crystal  space group  case  functional  remark  result
(100) V7Cr surface  I4/mmm  4.2 Å thin film  vdW-DF-C09  -  density of states within about 0.2 eV of the Fermi level 1.635 states/eV per atom
Ca2YAg  P4mm  -  MGGAC  -  density of states within about 0.2 eV of the Fermi level 0.935 states/eV per atom; mean Fermi velocity 3.110 10⁵ m/s
(101) Sc3Pt2In surface  P4/mmm  6.3 Å thin film  HISS  doubtful: it includes the strain energy of another functional's geometry  surface energy 1.6 J/m2
(100) CdGaNO surface  Pca21  11.6 Å thin film  hybrid DFT (HSE06)  -  electron affinity 4.2 eV
Ac2VAlO6  Fm-3m  Pb replacing Al, 1/4 substitution  DFT (r2SCAN)  -  substitution energy 9.6 eV
(001) Ti5O2 surface  C2/c  8.0 Å thin film  r²SCAN+rVV10  -  work function 3.1 eV
NbNi2Al  P4/mmm  -  r²SCAN+rVV10  -  volume 13 Å³/atom
Zr2PdSe6  C2/m  -  hybrid DFT (HSE06)  -  theoretical band gap 0.0 eV